When the reaction Ti(CH3)2Cp2* → Ti(CH2)(CH3)Cp2* + H* on Al-terminated Al3Ti(110) is calculated with optB88-vdW//rev-vdW-DF2 (remark: this method puts whole depositions too far uphill), the reaction energy (each species adsorbed separately) is -0.18 eV.

When an Mo atom inserted into amorphous TiB2 (largest-void insertion with ionic relaxation, mean of the per-site values) is calculated with r2SCAN (remark: not checked against measurements; a learned potential made the glass; the glass settled further at some sites), the solution energy (against bulk Mo) is -0.66 eV.

When the F_O defect in a-In-Ga-Zn-O with a cation ratio of In:Ga:Zn = 4:2:3 (O site originally coordinated by three Zn at 1.92, 1.99 and 2.00 Å and one In at 2.17 Å) is calculated with HISS (remark: a learned potential made the glass; not checked against measurements; one site in one model; includes a lasting rearrangement of the glass), the transition level below conduction band (+1/-1) is -0.40 eV.

We ran HSE06 on r2SCAN geometries (VASP) on B on C's site at the intrinsic stacking fault on (111) in C [Fd-3m] (charge -1) (remark: not checked against measurements) and found that its segregation energy (on the site nearest the fault plane, negative if bound) is -0.105 eV.

When the gas-phase reaction GaMe2(iBu) → GaHMe2 + Me2C=CH2 is calculated with r2SCAN-D4//PBE0-D3(BJ) (remark: the same calculation in ωB97M-V missed its lab check), the activation enthalpy at 298 K (one step) is 106.9 kJ/mol.

When B19 MoIr (r2SCAN-optimized geometry with lattice parameters b < a < c) is calculated with PBEsol + Boltzmann transport with a constant mean free path (remark: not checked against measurements), the transverse orbital magnetoresistance Δρ/ρ (averaged over three axes, with field times mean free path at 100 T nm) is 0.94 %, the transverse orbital magnetoresistance Δρ/ρ (averaged over three axes, with field times mean free path at 1000 T nm) is 21 %, the longitudinal orbital magnetoresistance Δρ/ρ (averaged over three axes, with field times mean free path at 100 T nm) is 0.27 % and the longitudinal orbital magnetoresistance Δρ/ρ (averaged over three axes, with field times mean free path at 1000 T nm) is 5.3 %.

When an extra Sn atom in amorphous SiOₓ with x = 1.5 (charge 0, mean over cells) is calculated with DD-PBE0 on r2SCAN geometries (remark: not checked against measurements; the glass is a bond-switching model; an electronic state is unsure), the barrier to migrate 10 Å from its lowest site is 1.82 eV.

We ran LC-ωPBE-D3(BJ)/SMD//B3LYP-D4 with no outer waters on the reaction [TiF3(OH)(H2O)2] (distorted octahedral, S = 0) → [TiF3(OH)(H2O)] (trigonal bipyramidal, S = 0) in water (balanced with H2O(l)) (remark: not checked against measurements) and found that its standard Gibbs energy change at 25 °C is 7.9 kJ/mol.

When the reaction Zn* + Al(C2H5)3(g) → [1 Al in Zn's place, with 1 C2H5 adsorbed]* + Zn(C2H5)2(g) at a top Zn atom (originally bonded to 3 O) on clean wurtzite ZnO(10-10) surface (A = 1.34 nm² per surface cell) is calculated with rev-vdW-DF2//r2SCAN+rVV10 (remark: not checked against measurements), the reaction energy of the conversion is -2.82 eV.

We ran B3LYP-D4/C-PCM on the first transition state in the aqueous oxidation of the Si-Ge bond of Si(GeH3)(OH)2-GeH3 (a cluster model of SiGe) by H2O2 with F⁻ (3 further explicit waters, etchant at 1 mol/L, its parts already together, multistep oxidation; at this point: Si-F forms) and found that its Si-Ge distance (bond to the leaving group) is 2.390 Å, its magnitude of the imaginary frequency is 64 cm-1, its Si-F distance (forming bond) is 2.234 Å and its angle between the forming bond and the bond to the leaving group is 78 degrees.

We ran ωB97M-V/SMD//B3LYP-D4 with 12 explicit outer waters on aqueous [CeF2(H2O)6]⁺ (dodecahedral, doublet) and found that its total intrinsic atomic orbital charge on the outer waters is 0.29 e.

We ran r2SCAN on Al-doped SiGe (F-43m, 8.7×10²⁰ cm⁻³, 3.7% of Ge sites substituted) (ordered alloy, neutral dopants in a periodic supercell, undoped r2SCAN lattice parameters, without SOC) (remark: the same calculation in HSE06 missed its lab check) and found that its calculated change in the band gap (undoped host with as many holes in jellium) is 0.019 eV, its optical effective mass (undoped host with as many holes in jellium) is 0.326 m_e and its unscreened plasma energy (undoped host with as many holes in jellium) is 1.92 eV.